First-principles data

* Co6NiPt (space group P-6m2): DFT-r2SCAN ΔH_f 0.0 eV per atom
* Cs₂TiP₂ (space group Ibam): DFT-PBE volume 36 Å³/atom
* Cs₃Pb₂F₉ (space group R3m): GW (G₀W₀@HSE06) theoretical band gap E_g 4.9 eV
* ScInO3 (space group R3c): DFT-HSE06 theoretical direct band gap 4.44 eV
* α-CoI2 (space group P-3m1): r²SCAN+U volume 33 Å³/atom
* ScTiNbB₆ (space group P-6m2): DFT-r2SCAN ΔH_f -1.0 eV per atom
* GdFe3NiB4 (space group Pmn21): DFT-r2SCAN volume 10 Å³/atom
* KFeO₂ (potassium monoferrite) (space group I-42d): r²SCAN linear response linear-response magnon bandwidth W 173 meV, Weiss temperature from linear-response exchange parameters -1424 K, linear-response magnon speed 52.4 km s⁻¹